Formula & Symmetry & Functional & Result \\
\hline
rhombohedral Fe$_3$ZnSb$_{12}$ & R$\bar{3}$ & r2SCAN meta-GGA & DOS(E$_F$) (with SOC) 0.37 per eV per atom \\
Rh2PdPt & P4mm & r2SCAN meta-GGA & g(E$_F$) 1.50 per eV per atom \\
tetragonal Sc$_2$NbMn$_5$B$_2$ & P4/mbm & r2SCAN meta-GGA & V$_{zz}$ at the Sc nucleus 0.14 ×10²¹ V/m²; scandium electric field gradient (EFG) asymmetry parameter 1; absolute value of eQV_zz/h at the scandium nucleus 0.755 MHz; highest Sc NQR frequency 0.144 MHz; V$_{zz}$ at the Nb nucleus -0.74 ×10²¹ V/m²; niobium electric field gradient (EFG) asymmetry parameter 0.00 \\
monoclinic RbLaW$_2$O$_8$ & C2/m & r2SCAN meta-GGA & single-crystal elastic constant C44 21.3 GPa; single-crystal elastic constant C55 36.7 GPa; single-crystal elastic constant C66 46.3 GPa; single-crystal elastic constant C15 9.2 GPa; single-crystal elastic constant C25 5.2 GPa; single-crystal elastic constant C35 -1.7 GPa \\
Ru3IrO8 & Immm & r2SCAN meta-GGA & CIE 1976 lightness 61; a* 22; CIELAB b* 16; chroma in the CIE L*a*b* colour space 27 \\
triclinic AuS$_2$Br$_2$ & P$\bar{1}$ & r2SCAN+rVV10 & average volume per atom 27 Å3/atom \\
monoclinic AgNiTiS$_3$ & P2$_1$/m & r2SCAN meta-GGA & ρλ product along the least favorable axis 102 ×10⁻¹⁶ Ω m²; transport spin polarization -31 % \\
rhombohedral MgAg$_4$Sb$_2$ & R$\bar{3}$m & r2SCAN meta-GGA & DOS(E$_F$) (with SOC) 0.21 per eV per atom \\
monoclinic CaYb(CN$_2$)Br$_2$ & Cm & r2SCAN meta-GGA & electron DOS effective mass 2.6 mₑ; N$_C$ (300 K) 1e+20 per cm³; energy offset of the second conduction band from the first 0.20 eV; m$_h$* (DOS) 45 mₑ; valence band effective density of states N$_v$ at room temperature 7.6e+21 per cm³; energy separation ΔE to the next valence band 0.00 eV \\
LaHfZn17 & R3m & r2SCAN meta-GGA & absolute value of eQV_zz/h at the hafnium nucleus 207 MHz; highest Hf NQR frequency 44.4 MHz \\
monoclinic MnAlBr$_6$ & C2/m & r2SCAN+U+rVV10 shifted to the HSE06 gap & long-wavelength refractive index 2.27; high-frequency relative permittivity 5.14; index of refraction n for 589 nm light 1.92; optical anisotropy Δn in the long-wavelength limit 0.526; refractive-index anisotropy at 589 nm 0.604; photon energy hν at the 1 per micron onset of direct absorption 1.11 eV \\
orthorhombic ScTe$_2$ & Immm & r2SCAN+rVV10 & mean net atomic charge of Sc from Bader analysis 1.64 e; mean net atomic charge of Te from Bader analysis -0.82 e \\